Computed values

[PBEsol ΔSCF on r2SCAN+rVV10 geometries] AlN(0001) with 3/4 ML of F (1 ML = one per top-layer Al atom), Cl atom (bonded to B, and to Al of the surface; one of 2 alike) of intact adsorbed BCl3, adsorption density 1.00 nm⁻² (remark: not checked against measurements; the slab has an unscreened polarization field; a bond of the surface opens): Cl 2p3/2 core-level shift (CLS) from the line of Cl bound to B in gas-phase BCl3 = -0.32 eV
[r2SCAN ΔSCF on HSE06 geometries] SiO2/Al0.25Ga0.75N structure with polar interfaces, Ga atom (bonded to 3 N at 1.91 to 2.00 Å and 1 O at 1.94 Å; bonded to the added O; 1.2 Å into the Al0.25Ga0.75N from the interface at the N face (000-1) of Al0.25Ga0.75N) at an N dangling bond (backed by two Al and one Ga) with O in place of the N (charge 0; 1.0 Å into the Al0.25Ga0.75N from the interface at the N face (000-1) of Al0.25Ga0.75N) in a stack (remark: atoms' shifts narrowly missed their lab check; one small model of the interface): Ga 2p binding energy shift with respect to the same atom without the defect = 0.35 eV
[PBEsol ΔSCF on r2SCAN+rVV10 geometries] β-Si3N4(0001) termination carrying 6.0 NH2 + 6.0 NH per nm², N atom (in a molecule with no bond to the surface; bonded to 2 N; accepting an H bond from N) of intact adsorbed benzotriazole, adsorption density 0.67 nm⁻² (remark: its lab check passed, but had no case like this): N 1s binding energy (referenced to the vacuum level of the adsorbate-free surface, calibrated to one measured line) = 404.52 eV, N 1s core-level shift with respect to the substrate line = 3.97 eV
[DD-r2SCAN + one-dimensional multiphonon theory with HSE06 coupling] wurtzite zinc oxide, In–H complex (In(Zn)–H(i)), total magnetic moment 1 μB for q = +1 and 0 μB for q = 0, metastable configuration at q = +1 (remark: one charge is never the lowest (negative U); the pair isn't bound at some charges; near or past the s-wave limit, so it only shows fast capture; such values missed their lab check badly, and real capture can be far faster): direct multiphonon-emission cross section for conduction-band electron capture at room temperature, q = +1 = 4.4e-13 cm²